First-principles data

2H-silicon, neutral native silicon interstitial (Si_i), 36 atoms per supercell
functional: DFT-r2SCAN
largest shift of a host atom: 0.069 Å

(010) GaInN2 surface in Cm, no. 8, film 8.4 angstroms in thickness
functional: r2SCAN+D3(BJ)
ionization energy: 5.65 eV

TaWGe2Si2 in Amm2, Ga substituting for Ge (next to 5 Si, 2 Ta and 3 W), 1 in 12
functional: DFT (LDA)
remark: doubtful: it includes the strain energy of another functional's geometry
substitution energy: 0.17 eV

AgAlF5K in Pmmm, no. 47
functional: PBE+D3(BJ)
formation energy: -2.71 eV per atom

(11-20) calcium magnesium silicide surface in P-6m2, no. 187, film 9.1 angstroms in thickness
functional: DFT-PBEsol
density of states within about 0.2 eV of the Fermi level: 0.611 states/eV per atom

indium antimonide, (100) slab, thickness ≈ 12 Å, As substituted for the outermost Sb
functional: rev-vdW-DF2
density of states within about 0.2 eV of the Fermi level: 0.428 states/eV per atom

BaBi2Mg2 in P-3m1, no. 164, indium substitutional on magnesium (In_Mg), +1.5% equibiaxial strain parallel to (0001), In doping level 16.7%
functional: PBEsol+D3(BJ)
remark: doubtful
net spin moment of the cell: 0.160 μB
largest spin moment on one atom: 0.024 μB

PtS2Se2Sn in P-3m1, no. 164, neutral native sulfur interstitial (S_i), vs. pure elements, 24 atoms/cell
functional: PET-OMat-S (machine-learned potential)
remark: doubtful: it includes the strain energy of another functional's geometry
formation energy: 2.27 eV